First-principles data

compound	symmetry	case	method	remark	result
one K atom on free-standing monolayer h-BN with a 21.8° tilt boundary of pentagons and heptagons, with N-N bonds	-	-	r2SCAN+rVV10	this method missed its lab check	E_sheet + E_free atom − E_sheet+atom at the most stable site 0.41 eV; energy at the penetration transition state, referenced to the free atom 6.95 eV; energy at the most stable site relative to bulk K 0.51 eV; transition-state energy for passing through the sheet, relative to bulk K 7.87 eV; energy change from an adatom on the pristine sheet to the most stable site -0.22 eV; saddle-point energy for permeation through the sheet, relative to an adatom on the pristine sheet 7.14 eV
one Bi atom on free-standing pristine monolayer 1T-ZrS2	-	-	HSE06+rVV10 on r2SCAN+rVV10 geometries	the same calculation in r2SCAN+rVV10 missed its lab check; may not be converged	E_sheet + E_free atom − E_sheet+atom at the most stable site 0.57 eV; energy at the penetration transition state, referenced to the free atom 2.95 eV
lone tungsten atom on a free-standing one-layer 1T-HfS2 membrane with two S vacancies, one in each face and as near each other as possible	-	-	HSE06+rVV10 on r2SCAN+rVV10 geometries	the same calculation in r2SCAN+rVV10 missed its lab check	E_sheet + E_free atom − E_sheet+atom at the most stable site 5.30 eV; energy at the penetration transition state, referenced to the free atom -3.81 eV; energy change from an adatom on the pristine sheet to the most stable site -0.99 eV; saddle-point energy for permeation through the sheet, relative to an adatom on the pristine sheet 0.50 eV
one Cd atom on free-standing monolayer h-BN with a divacancy	-	-	r2SCAN+rVV10	this method missed its lab check	E_sheet + E_free atom − E_sheet+atom at the most stable site 3.89 eV; energy at the penetration transition state, referenced to the free atom -3.86 eV; energy at the most stable site relative to bulk Cd -2.56 eV; transition-state energy for passing through the sheet, relative to bulk Cd -2.53 eV; energy change from an adatom on the pristine sheet to the most stable site -3.72 eV; saddle-point energy for permeation through the sheet, relative to an adatom on the pristine sheet -3.69 eV
aluminum (Al)	Fm-3m	Ti_Al–Ti_Al defect pair, 108-site supercell, 2.86 Å apart, on lattice sites 2.82 Å apart, sharing 4 host neighbours	PBEsol on rescaled r2SCAN geometries	the same calculation in r2SCAN missed its lab check on indium's pairs in Cu and Ag; takes r2SCAN's k-mesh correction, which is too large for this functional	binding energy of the complex (positive if association is favoured) -0.173 eV
single Li atom on S-deficient freestanding monolayer 1H-MoS2, one S atom removed from the top surface	-	-	HSE06+rVV10 on r2SCAN+rVV10 geometries	the same calculation in r2SCAN+rVV10 missed its lab check	E_sheet + E_free atom − E_sheet+atom at the most stable site 2.89 eV; energy at the penetration transition state, referenced to the free atom 1.80 eV; energy change from an adatom on the pristine sheet to the most stable site -0.97 eV; saddle-point energy for permeation through the sheet, relative to an adatom on the pristine sheet 3.72 eV
lone lead atom on a free-standing one-layer 1T-PtS2 membrane with two S vacancies, one in each face and as near each other as possible	-	-	RPBE on r2SCAN+rVV10 geometries	the same calculation in r2SCAN+rVV10 missed its lab check; the empty opening is metastable	E_sheet + E_free atom − E_sheet+atom at the most stable site 3.00 eV; energy at the penetration transition state, referenced to the free atom -0.72 eV
single W atom on unsupported graphene with a 5-7-7-5 Stone-Wales defect	-	-	HSE06+rVV10 on r2SCAN+rVV10 geometries	the same calculation in r2SCAN+rVV10 missed its lab check	E_sheet + E_free atom − E_sheet+atom at the most stable site 2.91 eV; energy at the penetration transition state, referenced to the free atom 0.21 eV; energy change from an adatom on the pristine sheet to the most stable site -2.36 eV; saddle-point energy for permeation through the sheet, relative to an adatom on the pristine sheet 0.76 eV
single Pt atom on a pristine graphene monolayer without a substrate	-	-	r2SCAN+rVV10	this method missed its lab check	E_sheet + E_free atom − E_sheet+atom at the most stable site 1.75 eV; energy at the penetration transition state, referenced to the free atom 7.37 eV; energy at the most stable site relative to bulk Pt 4.36 eV; transition-state energy for passing through the sheet, relative to bulk Pt 13.48 eV
Ir adatom on a free-standing h-BN monolayer with a 21.8° 5-7 grain boundary with B-B bonds	-	-	r2SCAN+rVV10	this method missed its lab check	E_sheet + E_free atom − E_sheet+atom at the most stable site 3.32 eV; energy at the penetration transition state, referenced to the free atom -0.52 eV; energy at the most stable site relative to bulk Ir 4.26 eV; transition-state energy for passing through the sheet, relative to bulk Ir 7.06 eV; energy change from an adatom on the pristine sheet to the most stable site -2.26 eV; saddle-point energy for permeation through the sheet, relative to an adatom on the pristine sheet 0.55 eV
one Cu atom on suspended single-layer h-BN with a double vacancy	-	-	RPBE on r2SCAN+rVV10 geometries	the same calculation in r2SCAN+rVV10 missed its lab check	E_sheet + E_free atom − E_sheet+atom at the most stable site 5.35 eV; energy change from an adatom on the pristine sheet to the most stable site -5.47 eV
one lead atom on free-standing monolayer 1H-WS2 with a vacancy of one tungsten and all its six sulfur neighbours	-	-	HSE06+rVV10 on r2SCAN+rVV10 geometries	the same calculation in r2SCAN+rVV10 missed its lab check; the empty opening is metastable	E_sheet + E_free atom − E_sheet+atom at the most stable site 7.39 eV; energy change from an adatom on the pristine sheet to the most stable site -6.45 eV
one Ir atom on free-standing monolayer 1H-MoS2 with one S vacancy in the top face, under 2% biaxial tensile strain	-	-	RPBE on r2SCAN+rVV10 geometries	the same calculation in r2SCAN+rVV10 missed its lab check	E_sheet + E_free atom − E_sheet+atom at the most stable site 4.68 eV; energy at the penetration transition state, referenced to the free atom -1.30 eV; energy change from an adatom on the pristine sheet to the most stable site -2.12 eV; saddle-point energy for permeation through the sheet, relative to an adatom on the pristine sheet 1.26 eV
free-standing defect-free graphene with one Mn adatom, at 4% biaxial tensile strain	-	-	r2SCAN+rVV10	this method missed its lab check; may not be converged	E_sheet + E_free atom − E_sheet+atom at the most stable site 0.74 eV; energy at the penetration transition state, referenced to the free atom 4.89 eV; energy at the most stable site relative to bulk Mn 2.72 eV; transition-state energy for passing through the sheet, relative to bulk Mn 8.35 eV
lone Ti atom on a substrate-free pristine 1H-WSe2 single layer	-	-	r2SCAN+rVV10	this method missed its lab check; a lower state that displaces an atom of the sheet isn't counted	E_sheet + E_free atom − E_sheet+atom at the most stable site 1.74 eV; energy at the most stable site relative to bulk Ti 3.13 eV
one Y atom on free-standing monolayer h-BN with a single B vacancy	-	-	RPBE on r2SCAN+rVV10 geometries	the same calculation in r2SCAN+rVV10 missed its lab check	E_sheet + E_free atom − E_sheet+atom at the most stable site 10.83 eV; energy at the penetration transition state, referenced to the free atom -7.57 eV; energy change from an adatom on the pristine sheet to the most stable site -10.88 eV; saddle-point energy for permeation through the sheet, relative to an adatom on the pristine sheet -7.63 eV